Calculated properties

When Sn substituting for Ga (site 3 of 5) in Ga5AlP6 [P3m1] (20% Sn) is calculated with HSE06, the calculated gap between the highest occupied and lowest unoccupied levels is 0.086 eV and the maximum local spin moment is 0.193 μB.